Computed values

[r2SCAN+rVV10] otherwise hydrogen-covered, 2×1-reconstructed (001) surface of silicon, reaction GeCl3* + H* → GeCl2* + HCl(g) (elimination from an adsorbed fragment; the group's Cl leaves with the other site's H) at neighbouring atoms of two dimers in one row (Ge-GeCl3 and Ge-H), in-plane supercell area of 2.36 nm²: TS bond length of the new Cl-H bond = 1.39 angstrom, TS bond length of the scissile Ge-Cl bond = 3.03 angstrom, TS bond length of the scissile Ge-H bond = 2.00 angstrom